First-principles data

| formula | system | functional | remark | result |
|---|---|---|---|---|
| isolated system of one neutral beryllium atom and one neutral silicon atom | lowest electronic state found, classical scattering by the repulsive part of the potential, Si striking Be at rest, by laboratory energy | scalar-relativistic r2SCAN | not checked against measurements | nuclear stopping cross section (at 412 eV) 239 eV Å²; nuclear stopping cross section (at 1235 eV) 344 eV Å²; nuclear stopping cross section (at 4116 eV) 431 eV Å²; nuclear stopping cross section (at 12349 eV) 409 eV Å² |
| an isolated pair of neutral F and Cu atoms | lowest electronic state found, classical scattering by the repulsive part of the potential, F striking Cu at rest, by laboratory energy | scalar-relativistic r2SCAN | not checked against measurements | nuclear stopping cross section (at 130 eV) 106 eV Å²; nuclear stopping cross section (at 390 eV) 183 eV Å²; nuclear stopping cross section (at 1299 eV) 297 eV Å²; nuclear stopping cross section (at 3897 eV) 411 eV Å² |
| isolated system of one neutral cadmium atom and one neutral xenon atom | lowest electronic state found, classical scattering by the repulsive part of the potential, Cd striking Xe at rest, by laboratory energy | scalar-relativistic r2SCAN | not checked against measurements | nuclear stopping cross section (at 186 eV) 525 eV Å²; nuclear stopping cross section (at 557 eV) 1010 eV Å²; nuclear stopping cross section (at 1856 eV) 1920 eV Å²; nuclear stopping cross section (at 5569 eV) 3090 eV Å² |
| isolated system of one neutral calcium atom and one neutral barium atom | lowest electronic state found, classical scattering by the repulsive part of the potential, Ca striking Ba at rest, by laboratory energy | scalar-relativistic r2SCAN | not checked against measurements | nuclear stopping cross section (at 129 eV) 230 eV Å²; nuclear stopping cross section (at 388 eV) 404 eV Å² |
| isolated system of one neutral tantalum atom and one neutral osmium atom | lowest electronic state found, classical scattering by the repulsive part of the potential, Os striking Ta at rest, by laboratory energy | scalar-relativistic r2SCAN | not checked against measurements | nuclear stopping cross section (at 205 eV) 508 eV Å²; nuclear stopping cross section (at 615 eV) 1060 eV Å²; nuclear stopping cross section (at 2051 eV) 2180 eV Å²; nuclear stopping cross section (at 6154 eV) 3900 eV Å² |
| isolated system of one neutral boron atom and one neutral potassium atom | lowest electronic state found, classical scattering by the repulsive part of the potential, K striking B at rest, by laboratory energy | scalar-relativistic r2SCAN | not checked against measurements | nuclear stopping cross section (at 462 eV) 322 eV Å²; nuclear stopping cross section (at 1385 eV) 490 eV Å²; nuclear stopping cross section (at 4617 eV) 632 eV Å²; nuclear stopping cross section (at 13851 eV) 706 eV Å² |
| isolated system of one neutral bromine atom and one neutral strontium atom | lowest electronic state found, classical scattering by the repulsive part of the potential, Sr striking Br at rest, by laboratory energy | scalar-relativistic r2SCAN | not checked against measurements | nuclear stopping cross section (at 210 eV) 522 eV Å²; nuclear stopping cross section (at 629 eV) 924 eV Å²; nuclear stopping cross section (at 2097 eV) 1580 eV Å²; nuclear stopping cross section (at 6290 eV) 2510 eV Å² |
| isolated system of one neutral rubidium atom and one neutral osmium atom | lowest electronic state found, classical scattering by the repulsive part of the potential, Os striking Rb at rest, by laboratory energy | scalar-relativistic r2SCAN | not checked against measurements | nuclear stopping cross section (at 323 eV) 687 eV Å²; nuclear stopping cross section (at 968 eV) 1350 eV Å²; nuclear stopping cross section (at 3226 eV) 2570 eV Å²; nuclear stopping cross section (at 9677 eV) 4250 eV Å² |
| isolated system of one neutral sodium atom and one neutral bismuth atom | lowest electronic state found, classical scattering by the repulsive part of the potential, Na striking Bi at rest, by laboratory energy | scalar-relativistic r2SCAN | not checked against measurements | nuclear stopping cross section (at 111 eV) 79.4 eV Å²; nuclear stopping cross section (at 333 eV) 145 eV Å²; nuclear stopping cross section (at 1110 eV) 245 eV Å²; nuclear stopping cross section (at 3330 eV) 364 eV Å² |
| an isolated pair of neutral H and P atoms | lowest electronic state found, classical scattering by the repulsive part of the potential, H striking P at rest, by laboratory energy | scalar-relativistic r2SCAN | not checked against measurements | nuclear stopping cross section (at 103 eV) 4.59 eV Å²; nuclear stopping cross section (at 310 eV) 5.07 eV Å²; nuclear stopping cross section (at 1033 eV) 4.64 eV Å²; nuclear stopping cross section (at 3098 eV) 3.52 eV Å² |
| isolated system of one neutral oxygen atom and one neutral cadmium atom | lowest electronic state found, classical scattering by the repulsive part of the potential, O striking Cd at rest, by laboratory energy | scalar-relativistic r2SCAN | not checked against measurements | nuclear stopping cross section (at 114 eV) 71.2 eV Å²; nuclear stopping cross section (at 343 eV) 127 eV Å²; nuclear stopping cross section (at 1142 eV) 213 eV Å²; nuclear stopping cross section (at 3427 eV) 293 eV Å² |
| isolated system of one neutral neon atom and one neutral tellurium atom | lowest electronic state found, classical scattering by the repulsive part of the potential, Ne striking Te at rest, by laboratory energy | scalar-relativistic r2SCAN | not checked against measurements | nuclear stopping cross section (at 116 eV) 93.9 eV Å²; nuclear stopping cross section (at 347 eV) 173 eV Å²; nuclear stopping cross section (at 1158 eV) 281 eV Å²; nuclear stopping cross section (at 3474 eV) 396 eV Å² |
| isolated system of one neutral aluminum atom and one neutral strontium atom | lowest electronic state found, classical scattering by the repulsive part of the potential, Sr striking Al at rest, by laboratory energy | scalar-relativistic r2SCAN | not checked against measurements | nuclear stopping cross section (at 425 eV) 604 eV Å²; nuclear stopping cross section (at 1274 eV) 987 eV Å²; nuclear stopping cross section (at 4247 eV) 1570 eV Å²; nuclear stopping cross section (at 12742 eV) 2170 eV Å² |
| an isolated pair of neutral He and Al atoms | lowest electronic state found, classical scattering by the repulsive part of the potential, He striking Al at rest, by laboratory energy | scalar-relativistic r2SCAN | not checked against measurements | nuclear stopping cross section (at 115 eV) 28.7 eV Å²; nuclear stopping cross section (at 345 eV) 34.9 eV Å²; nuclear stopping cross section (at 1148 eV) 34.4 eV Å²; nuclear stopping cross section (at 3445 eV) 29.5 eV Å² |
| an isolated pair of neutral Ne and Fe atoms | lowest electronic state found, classical scattering by the repulsive part of the potential, Fe striking Ne at rest, by laboratory energy | scalar-relativistic r2SCAN | not checked against measurements | nuclear stopping cross section (at 377 eV) 372 eV Å²; nuclear stopping cross section (at 1130 eV) 611 eV Å²; nuclear stopping cross section (at 3767 eV) 970 eV Å²; nuclear stopping cross section (at 11302 eV) 1330 eV Å² |
| an isolated pair of neutral Ne and V atoms | lowest electronic state found, classical scattering by the repulsive part of the potential, Ne striking V at rest, by laboratory energy | scalar-relativistic r2SCAN | not checked against measurements | nuclear stopping cross section (at 140 eV) 146 eV Å²; nuclear stopping cross section (at 419 eV) 232 eV Å²; nuclear stopping cross section (at 1396 eV) 372 eV Å²; nuclear stopping cross section (at 4188 eV) 483 eV Å² |
| isolated system of one neutral copper atom and one neutral strontium atom | lowest electronic state found, classical scattering by the repulsive part of the potential, Cu striking Sr at rest, by laboratory energy | scalar-relativistic r2SCAN | not checked against measurements | nuclear stopping cross section (at 173 eV) 323 eV Å²; nuclear stopping cross section (at 518 eV) 607 eV Å²; nuclear stopping cross section (at 1725 eV) 1150 eV Å²; nuclear stopping cross section (at 5176 eV) 1810 eV Å² |
| isolated system of one neutral scandium atom and one neutral xenon atom | lowest electronic state found, classical scattering by the repulsive part of the potential, Xe striking Sc at rest, by laboratory energy | scalar-relativistic r2SCAN | not checked against measurements | nuclear stopping cross section (at 392 eV) 763 eV Å²; nuclear stopping cross section (at 1176 eV) 1340 eV Å²; nuclear stopping cross section (at 3920 eV) 2220 eV Å²; nuclear stopping cross section (at 11761 eV) 3350 eV Å² |
| isolated system of one neutral sodium atom and one neutral krypton atom | lowest electronic state found, classical scattering by the repulsive part of the potential, Na striking Kr at rest, by laboratory energy | scalar-relativistic r2SCAN | not checked against measurements | nuclear stopping cross section (at 127 eV) 144 eV Å²; nuclear stopping cross section (at 382 eV) 238 eV Å²; nuclear stopping cross section (at 1274 eV) 390 eV Å²; nuclear stopping cross section (at 3823 eV) 527 eV Å² |
| isolated system of one neutral nitrogen atom and one neutral rhodium atom | lowest electronic state found, classical scattering by the repulsive part of the potential, N striking Rh at rest, by laboratory energy | scalar-relativistic r2SCAN | not checked against measurements | nuclear stopping cross section (at 114 eV) 56.6 eV Å²; nuclear stopping cross section (at 341 eV) 107 eV Å²; nuclear stopping cross section (at 1136 eV) 182 eV Å²; nuclear stopping cross section (at 3408 eV) 245 eV Å² |
| isolated system of one neutral fluorine atom and one neutral tellurium atom | lowest electronic state found, classical scattering by the repulsive part of the potential, Te striking F at rest, by laboratory energy | scalar-relativistic r2SCAN | not checked against measurements | nuclear stopping cross section (at 772 eV) 565 eV Å²; nuclear stopping cross section (at 2315 eV) 1040 eV Å²; nuclear stopping cross section (at 7716 eV) 1680 eV Å²; nuclear stopping cross section (at 23149 eV) 2350 eV Å² |
| isolated system of one neutral yttrium atom and one neutral tellurium atom | lowest electronic state found, classical scattering by the repulsive part of the potential, Y striking Te at rest, by laboratory energy | scalar-relativistic r2SCAN | not checked against measurements | nuclear stopping cross section (at 170 eV) 466 eV Å²; nuclear stopping cross section (at 509 eV) 856 eV Å²; nuclear stopping cross section (at 1697 eV) 1550 eV Å²; nuclear stopping cross section (at 5090 eV) 2470 eV Å² |
| an isolated pair of neutral Li and Nb atoms | lowest electronic state found, classical scattering by the repulsive part of the potential, Li striking Nb at rest, by laboratory energy | scalar-relativistic r2SCAN | not checked against measurements | nuclear stopping cross section (at 107 eV) 27.8 eV Å²; nuclear stopping cross section (at 322 eV) 42.8 eV Å²; nuclear stopping cross section (at 1075 eV) 60.9 eV Å²; nuclear stopping cross section (at 3224 eV) 68.1 eV Å² |
| an isolated pair of neutral Na and Mo atoms | lowest electronic state found, classical scattering by the repulsive part of the potential, Mo striking Na at rest, by laboratory energy | scalar-relativistic r2SCAN | not checked against measurements | nuclear stopping cross section (at 517 eV) 561 eV Å²; nuclear stopping cross section (at 1552 eV) 932 eV Å²; nuclear stopping cross section (at 5174 eV) 1540 eV Å²; nuclear stopping cross section (at 15521 eV) 2160 eV Å² |